First-principles data

ordered Ba$_{0.5}$Sr$_{0.5}$PbO$_{3}$ (space group Pmma), Pmma ordering, 67% unlike pairs / PBEsol+D3(BJ) (remark: doubtful: it includes the strain energy of another functional's geometry) / ΔE$_{f}$ -1.87 eV atom⁻¹
Cr$_{3}$PbP (space group P-42$_{1}$m) / PBEsol (remark: doubtful) / ΔE$_{f}$ 0.29 eV atom⁻¹
CdIn$_{2}$SnO$_{6}$ (space group P-6m2) / LDA / ΔE$_{f}$ -1.47 eV atom⁻¹
Pb3ZnTe4 (space group R-3m) / PET-MAD-S 1.6 (machine-learned potential) / ΔE$_{f}$ -0.43 eV atom⁻¹
ordered Ru$_{2}$Si$_{0.25}$Ge$_{0.75}$ (space group P-6m2) / r2SCAN (remark: doubtful: it includes the strain energy of another functional's geometry) / ΔE$_{f}$ 0.03 eV atom⁻¹
VHfCN (space group R3m) / PBE / ΔE$_{f}$ -1.03 eV atom⁻¹
ordered PtNiSi$_{0.5}$Ge$_{1.5}$ (space group Pm) / r2SCAN+rVV10 (remark: doubtful: it includes the strain energy of another functional's geometry) / ΔE$_{f}$ -0.46 eV atom⁻¹
Mg$_{3}$Y$_{2}$Bi$_{4}$ (space group P-43m) / r2SCAN / ΔE$_{f}$ -0.49 eV atom⁻¹
Cd1 I4 Pb1 (space group P3m1, trigonal) / PBE+D3(BJ) / ΔE$_{f}$ -0.89 eV atom⁻¹
NbVSe$_{5}$ (space group Pmn2$_{1}$) / r2SCAN / ΔE$_{f}$ -0.56 eV atom⁻¹
Nb$_{3}$Ti$_{2}$N$_{5}$ (space group I4/mmm) / PBEsol / ΔE$_{f}$ -1.52 eV atom⁻¹
ZrSiC$_{2}$ (space group R3m) / PBEsol / ΔE$_{f}$ 0.03 eV atom⁻¹